DFT results

LAK + Boltzmann transport with a constant mean free path predicts that 1T-Nb2CS2 (after r2SCAN structural relaxation) (remark: the same calculation in r2SCAN missed its lab check; without dispersion, so weakly bound layers or chains may lie too far apart; so anisotropic that a polycrystal's value can lie far from the mean; numerically unsure, as it hardly conducts in one direction) has a 295 K ordinary Hall coeff. (low field, B along a, − for electrons, + for holes) of -4.78 ×10⁻¹⁰ m³/C, a 295 K low-field ordinary Hall coefficient (B along c, electrons negative, holes positive) of -4.92 ×10⁻¹⁰ m³/C and a direction-averaged ordinary low-field Hall coefficient RH at 295 K (negative for electrons) of -4.83 ×10⁻¹⁰ m³/C.
r²SCAN+rVV10 gives the band of the Ge-H stretch of GeH bonded to three Ge (one mode per cell) at the reacting site before the step Ge-H* + HfCl4 → Ge-Cl* + HfHCl3 on 2×1-reconstructed (100) face of germanium with one hydrogen atom chemisorbed on every dimer atom (cell area 1.3 nm²) an average interatomic distance in the bonds that stretch of 1.541 Å and a longitudinal Cartesian force constant between the bonded atoms of 15.0 eV/Å².
rev-vdW-DF2//r²SCAN+rVV10 predicts that NH3 on clean GaN(10-10) (adsorbed without dissociation, 1.01/nm²) (remark: not checked against measurements) has an adsorption energy, negative when adsorption is favourable of -1.50 eV.
optB88-vdW//rev-vdW-DF2 predicts that the reaction CH3CH2CH* → CH3CH2C* + H* on Ni/Si-terminated NiSi(111) (remark: the same calculation in rev-vdW-DF2 missed its lab check) has an activation energy (Ea) relative to the adsorbed reactant state of 1.17 eV.
HSE06 gives Ta substituting for Si in 4H-SiC in P6_3mc (4H, Si(k) site, q = +1) (remark: from a small supercell, whose images affect the defect strongly) an on-site spring constant k_min of tantalum in the most compliant direction of 30.1 eV/Å², an on-site IFC of Ta (intermediate axis) of 36.3 eV/Å² and a largest eigenvalue of the on-site force-constant matrix of Ta of 36.3 eV/Å².
r²SCAN + Landauer transport gives Σ5 (210)[001] symmetric tilt grain boundary of Cu3Au-type Al₃Sc with substitutional Cl on Al sites (2.68 solute atoms/nm²) (remark: this method missed its lab check on pure metals' clean boundaries; the solute changed the boundary's structure) a ΔγGB (specific resistance change from the clean GB) of 0.57 fΩ m², an AR of 2.11 fΩ m², an average reflection probability R of 54.8 % and a ballistic Landauer conductance per unit area of 0.2599 ×10¹⁵ S/m².
ωB97M-V/SMD//B3LYP-D4 with 12 explicit outer waters and a learned potential's vibrations gives the aqueous conversion of [Al(C3H3O4)(H2O)4]²⁺ (octahedral, singlet, ligand bound by 2 carboxyl O, protonated at carboxyl O) to [Al(C3H3O4)(H2O)5]²⁺ (octahedral, singlet, ligand bound by 1 carboxyl O, protonated at carboxyl O) (balanced by liquid water; ligand, in any protonation state: malonate) (remark: not checked against measurements; unsure by about 10 kJ/mol) a ΔG⦵ at 25 °C of 19.0 kJ/mol.
RPBE//r²SCAN+rVV10 predicts that the ligand transfer F* + Hhfac → hfac* + HF, which hands hfac to a top Ga atom (originally bonded to 3 F and 2 O) on fluorinated β-phase Ga2O3(010) with 11.6 F per square nanometre (1.37 nm² surface cell) (remark: r2SCAN+rVV10 missed its lab check on barriers; a lower path may exist; the surface is metastable, as it has a lower form) has an activation energy Ea, referenced to the adsorbed state of 0.98 eV, an ETS − E_separated reactants of 0.95 eV, a reverse reaction barrier with the products still adsorbed of 0.48 eV and a maximum energy climb along the path through desorption, from any state to a later one of 0.98 eV.
PBE0-D3(BJ)//ωB97X-D3(BJ) predicts that the gas-phase dissociative electron attachment e⁻ + BMe(OEt) → B(OEt) + CH3⁻ (remark: not checked against measurements) has an Eth (thermochemical, 0 K) of 2.68 eV.
r2SCAN predicts that a Ga atom (with a share of the trapped electrons; neighbours O at 1.87, 1.88 and 1.89 Å; nearest metal In at 2.70 Å; 1.62 Å from the defect) at an O vacancy (charge 0; the missing O was bonded to 2 In and 1 Ga; nearest metals Ga at 1.6 Å, In at 1.8 Å, In at 2.4 Å, Ga at 3.4 Å and In at 3.6 Å) in underdense amorphous InGaZnO4 of density 4.75 g/cm³ (remark: a learned potential made the glass) has a Δns in the atomic sphere relative to the same atom without the defect of 0.07.
r2SCAN predicts that an O atom (bonded to 1 In and 3 Zn; 3.04 Å from the defect) at an O vacancy holding one H (charge -1; as H on metal; the missing O was bonded to 4 Zn; nearest metals Zn at 1.8 Å, Zn at 1.9 Å, Zn at 2.4 Å, Zn at 2.6 Å and Zn at 3.2 Å) in amorphous In-Zn oxide (In:Zn = 1:5) (remark: not checked against measurements; a learned potential made the glass; it may ionize in a larger cell; metals trap two of the electrons, and in HSE06 such forms are almost never as stable as charge +1; without the cell's charged background, about 0.2 eV higher per unit of positive charge; with the core hole its sign may differ) has an initial-state O 1s core-level shift (CLS) from the mean O binding energy in the defect-free film of -0.12 eV and an initial-state chemical shift of the O 1s XPS binding energy from the same atom's defect-free value of 0.04 eV.
r²SCAN+rVV10 predicts that the reaction O-H* + MoO2Cl2 → O-MoO2Cl* + HCl at a full inhibitor layer of methanethiol (bound by MeSH + OH* → CH3S* + H2O; 4.5 per nm²), less one molecule per cell, on amorphous Al2O3 with 7.2 OH per nm² (1.11 nm² cell) (remark: not checked against measurements; an unconfirmed saddle; one patch of a glass that a learned potential made; the slab has a lower form) has an energy of the transition state with respect to the separated reactants of -0.05 eV and an activation energy Ea referenced to the adsorbed state of 1.31 eV.